Calculated properties

BN in F-43m, C on B's site next to C on B's site, in its lowest form at each charge by HSE (remark: the pair may not be bound; not checked against measurements) => algebraically smallest eigenvalue of Pij, the elastic dipole tensor, in the +2 charge state with EF at the valence-band edge (positive if the crystal expands) -5.9 eV, P2 (principal elastic dipole components ordered P1 ≤ P2 ≤ P3, positive = expansive), q = +2, EF = E_VBM -5.1 eV, largest eigenvalue of the defect force-dipole tensor at charge +2, with the Fermi level at the valence band edge (positive when the defect expands the lattice) -4.6 eV
pristine GaAs(110), Ta atom (bonded to 5 N, and to As of the surface) of intact adsorbed Ta(NMe2)5, coverage 0.74 per nm² by HSE06 ΔSCF on r²SCAN+rVV10 geometries (remark: its lab check passed, but had no case like this; its calibration, in a metal, may not carry over; less sure for a transition metal in a compound) => Ta 4f7/2 core ionization energy (relative to the vacuum level of the surface with no adsorbate, calibrated using one experimental peak) 29.61 eV
α-quartz O₂Si, germanium–hydrogen complex (Ge_{Si}–Hᵢ), net spin 1 μB at charge 0 and 0 μB at charge -1 by HISS + one-dimensional multiphonon theory with HSE06 coupling (remark: it has rearranged away from the named sites; one charge is never the lowest (negative U); such values missed their lab check badly, and real capture can be far faster) => electron capture cross-section σn at 300 K via direct multiphonon emission, defect charge q = 0 before capture 9.9e-20 cm²
decomposition of surface-bound BH₂F to surface-bound BHF and hydrogen adatom on Rh(100) by optB88-vdW//rev-vdW-DF2 (remark: not checked against measurements) => ΔE_rxn (species adsorbed separately) -1.29 eV
dissociation of adsorbed Si₂H₆ into SiH₃SiH₂* and H* on Si-terminated CoSi₂(111) bearing 1.8 PF₃ per nm², 1.12 nm² cell by r²SCAN+rVV10//rev-vdW-DF2 (remark: the same calculation in rev-vdW-DF2 missed its lab check on clean surfaces' barriers; an adsorbed state may be short-lived; the barrier may be far too high, as the top wasn't joined to the reactant; no saddle, as the path falls straight to the products) => ΔE from the separately adsorbed products to the top of the proposed path 1.43 eV
amorphous InGaZnO₄ generated with a cooling rate of 3 K/ps, O atom (neighbours Ga at 1.84 Å (which has 4 O), Zn at 1.95 Å (4 O), In at 2.12 Å (5 O)), defect-free, quenched sample 7, 1 eV broadening, energy scale calibrated to ZnO's measured peak by r²SCAN with half a core hole (remark: not checked against measurements; a learned potential made the glass) => X-ray absorption cross-section σ at O K-edge peak 1 of 2 0.88 Mb, O K-edge absorption cross section at the 2nd of 2 peaks 1.10 Mb
tetragonal (P42/nmc) ZrO2 with Ba on 6.25% of the cation sites and Ta on 12.5% of the cation sites, stress-free, one quasi-random Zr26Ta4Ba2O64 cell by LDA (remark: not checked against measurements; the tetragonal cell is distorted, and is tetragonal only on average) => shortest axis of the pseudocubic unit cell 5.100 Å, bpc (apc ≤ bpc ≤ cpc) 5.129 Å, largest pseudocubic lattice parameter 5.133 Å
reaction Ni(Me-amd)2* → Ni(CH3NC(CH3)NCH2)(Me-amd)* + H* on Al/Ni-terminated NiAl(110) precovered with 2.4 Me-amd per nm², 1.64 nm² cell, Me-amd: N,N'-dimethylacetamidinate by harmonic transition-state theory on r²SCAN+rVV10//rev-vdW-DF2 (remark: the same calculation in rev-vdW-DF2 missed its lab check on clean surfaces' barriers; an adsorbed state may be short-lived; may be too fast, as any rise to the separated fragments isn't counted) => 200 °C forward rate constant, log10(k/s⁻¹) 2.6, 300 °C forward rate constant, log10(k/s⁻¹) 4.3, 400 °C forward rate constant, log10(k/s⁻¹) 5.6
In-Ga-Zn oxide (amorphous, 1:1:2 metal atomic ratio), Zn atom (bonded to 4 O; to 5 O without the defect; 2.65 Å from the defect) at an O vacancy holding one H (charge -1; as H on metal; the missing O was bonded to 2 In and 2 Zn; nearest metals Zn at 1.9 Å, In at 2.1 Å, Zn at 2.7 Å, In at 3.0 Å and Ga at 3.2 Å) by r²SCAN (remark: not checked against measurements; a learned potential made the glass; metals trap two of the electrons, and in HSE06 such forms are almost never as stable as charge +1; without the cell's charged background, about 0.2 eV higher per unit of positive charge; with the core hole its sign may differ) => initial-state Zn 1s core-level binding energy shift relative to the Zn average in the defect-free film 0.68 eV, initial-state chemical shift of the Zn 1s XPS binding energy from the same atom's defect-free value 0.28 eV
AlI₃ adsorbed on an aluminum-terminated Al₃Ti(110) slab precovered with 8.6 bromine atoms per nm², 1.4 nm² cell by rev-vdW-DF2 (remark: the surface itself rearranges; the layer rearranges into a lower form than its reference; an adsorbed state may be short-lived; it may split as it lands; the layer has a lower arrangement that the search missed; may include a further rebuilding of the surface) => net adsorbate charge (Bader partitioning of the electron density) 0.03 e, ΔΦ (after minus before adsorption) 0.81 eV, highest-frequency harmonic mode of the adsorbate 379 cm-1
breaking of the Sc-O bond in a cluster model of Sc₂O₃, Sc(OH)F(H₂O)-OSc(OH)₂(H₂O), on reaction with HCl in the aqueous phase, 3 further explicit waters, etchant at 1 mol/L, its parts already together, an alternative to the lowest path found, a path on which the metal first binds the new group by LC-ωPBE-D3(BJ)/SMD//B3LYP-D4 (remark: this method missed its lab check; the metal has fewer neighbors than in many solids, so may react far more easily than its film; the metal may hold too few waters; ωB97M-V's barriers on metals are below measured ones; forms with a further bridge, which can be much lower, were left out) => Gibbs free energy barrier at 25 °C (largest rise from the reactants or any preceding minimum) 53.8 kJ mol⁻¹
β-Si₃N₄(0001) with NH₂ and NH coverages of 6.0 and 6.0 nm⁻², band of the bend of CH bonded to two C and Ru (mixed with the C-C stretch of CH bonded to two C and Ru; the 2nd highest in wavenumber of 4 such; 2 modes per cell) at the reacting site after the step N-H* + RuCp2 → N-Ru(C5H5)* + CpH, 1.5 nm² cell by GGA-PBEsol (remark: not checked against measurements; the product may have lower forms) => IR intensity per cell with the field normal to the surface 0.1 km/mol
MoBr₄ on CO-precovered Mo(110) (10.7 CO/nm²), 1.12 nm² cell by optB88-vdW//rev-vdW-DF2 (remark: the same calculation in rev-vdW-DF2 missed its lab check on clean surfaces; it may split as it lands; a ligand has nearly left the adsorbed molecule) => ΔE_ads (negative for stable adsorption) -1.80 eV
gaseous pyrazine by G0W0@ωB97X-D3(BJ)//ωB97X-D3(BJ) => vertical ionization energy from occupied level 7 (counted from the HOMO, degenerate levels as one) 15.3 eV, vertical ionization energy from occupied level 8 (counted from the HOMO, degenerate levels as one) 16.9 eV, vertical ionization energy from occupied level 9 (counted from the HOMO, degenerate levels as one) 17.3 eV, vertical ionization energy from occupied level 10 (counted from the HOMO, degenerate levels as one) 17.8 eV
non-crystalline In-Ga oxide of metal composition In:Ga = 1:2, In atom (bonded to 5 O; to 6 O without the defect; 2.90 Å from the defect) at interstitial H (charge -1; as a hydroxyl; nearest metals Ga at 2.4 Å, Ga at 2.6 Å, In at 2.7 Å, Ga at 2.9 Å and In at 2.9 Å) by r²SCAN (remark: such values missed their lab check, which had only other elements; a learned potential made the glass; metals trap two of the electrons, and in HSE06 such forms are almost never as stable as charge +1; includes a lasting rearrangement of the glass) => ¹¹⁵In nuclear quadrupole coupling constant (C_Q) 384 MHz, quadrupole asymmetry parameter η 0.46
AlNTi₂ in P6₃/mmc, iron interstitial migration by RPBE on r²SCAN geometries => magnetic moment of Fe in the lowest-energy state 1.42 μ_B